First-principles data

amorphous SiO2 surface with an OH density of 4.1 nm⁻², reaction O-H* + RuCp2 → O-Ru(C5H5)* + CpH (RuCp2 = bis(cyclopentadienyl)ruthenium) at a full inhibitor layer of trimethoxy(propyl)silane (bound by Si(nPr)(OMe)3 + H* → SiC5H13O2* + CH4O; 2.8 per nm²), in-plane cell area 1.45 nm², pressure of the gas 10 Pa
functional: transition-state theory on rev-vdW-DF2//r2SCAN+rVV10
remark: not checked against measurements; from a constrained structure, not a true saddle; one patch of a glass that a learned potential made; the final products' energy is unknown; the slab has a lower form; with estimated vibrations
log10 of net reaction events per site per second at 150 °C, disregarding competing reactions: -63.3
log10 of net reaction events per site per second at 250 °C, disregarding competing reactions: -51.4
log10 of net reaction events per site per second at 350 °C, disregarding competing reactions: -43.2